Calculated properties

monoclinic zirconium oxide, C–Sr complex (C_O–Sr_Zr), charge -1, spin 1/2, on the O site with 3 Zr at a mean 2.09 Å, about C1 symmetry, nucleus: O with 3 Zr at 2.04 to 2.16 Å, 2.73 Å from the atom with the most spin; HSE06; isotropic part of the ¹⁷O hyperfine tensor -8.80 MHz; anisotropic part b of the ¹⁷O hyperfine interaction (A∥ = a_iso + 2b) -3.95 MHz; Voronoi atomic spin population ρ 0.032 electrons; l = 0 projected spin population in the atom's PAW sphere 0.001 electrons; integrated p spin density inside the atomic PAW sphere 0.018 electrons
Si(100)-(2×1):H with one H bonded to each Si of every dimer, band of the symmetric C-H stretch of CH3 bonded to N (one mode per cell) at the reacting site after the step Si-H* + Hf(NEtMe)4 → Si-NEtMe* + HfH(NEtMe)3, 1.2 nm² supercell; r2SCAN+rVV10 (remark: not checked against measurements; the product may have lower forms); surface-normal component of the infrared intensity per cell 19 km/mol
reconstructed β-Si3N4(0001) surface, free of adsorbates, one impact of a neutral 25 eV Cl atom, along the surface normal, targeted 0.1 Å off the highest Si atom, path 0.10 Å from Si (0.6 Å below the top) and 1.66 Å from N (at the top), 0 K slab, depth zero at the host's highest atom, positive downward; r2SCAN molecular dynamics (remark: one trajectory, not a mean); kinetic energy (KE) of the bombarding particle after 0.8 fs 25.27 eV; kinetic energy (KE) of the bombarding particle after 6.1 fs 25.46 eV; kinetic energy (KE) of the bombarding particle after 11.5 fs 25.69 eV; kinetic energy (KE) of the bombarding particle after 16.8 fs 23.69 eV; kinetic energy (KE) of the bombarding particle after 22.3 fs 6.46 eV; kinetic energy (KE) of the bombarding particle after 29.6 fs 0.22 eV
F-doped 2H-MoSe2 (P63/mmc, 6.25% of Se sites substituted, 2.0×10²¹ cm⁻³), bulk van der Waals crystal, ordered neutral dopants, lattice fixed at undoped-host r2SCAN+rVV10 values, m (Cs) site, without spin-orbit coupling; r2SCAN on r2SCAN+rVV10 geometries (remark: not checked against measurements; another form is close in energy, and other methods may prefer it; one dopant per cell can't show mixed charge states); ratio of free-carrier concentration in the host bands to dopant concentration 0.00
bare Pd(111), N atom (in C6H14NSi; bonded to 2 C and Si) of reacted SiH3(NiPr2) (split into C6H14NSi (on Pd) and 3 × H (on Pd)), coverage 0.95 per nm²; PBEsol ΔSCF on r2SCAN+rVV10 geometries (remark: its lab check passed, but had no case like this; other products may be lower); binding energy of the N 1s photoemission line (zero at the Fermi level, calibrated using one measured line) 398.08 eV
3-atom Fe nanocluster on the (101) face of α-cristobalite SiO2 carrying 2.4 Me3SiO groups/nm² and 2.4 OH groups/nm², lowest-energy structure found, unreacted with the surface; PBEsol (remark: the same calculation in r2SCAN+rVV10 missed its lab check; may include a change of the surface itself; an atom lies within the surface; rests on an intact structure that is metastable against reacting with the surface); binding energy per atom relative to isolated adatoms (positive = bound) 1.88 eV; detachment energy of one atom to an isolated adatom 3.00 eV; formation energy per metal atom (reference: bulk metal) 3.12 eV; mean adsorption energy per atom relative to free atoms (positive = exothermic) 2.54 eV
otherwise adsorbate-free Si(001)(2×1) whose topmost atomic layer is Ge, reaction SiHCl* → SiH* + Cl* (decomposition of an adsorbed fragment; the group's Cl moves to a surface Ge atom that is two bonds from its site) bridging the two atoms of one dimer (Ge and Ge), 2.36 nm² surface cell; rev-vdW-DF2//r2SCAN+rVV10 (remark: not checked against measurements; other bonds change too); ΔE_rxn 0.41 eV
hexagonal tantalum disilicide [P6222, No. 180], S in an interstitial position, preferred site, S from H2S with H2 evolution; r2SCAN+rVV10 on rescaled r2SCAN geometries (remark: not checked against measurements); solution energy E_sol excluding zero-point energy 5.28 eV; energy of dissolution (r2SCAN ZPVE included) 5.20 eV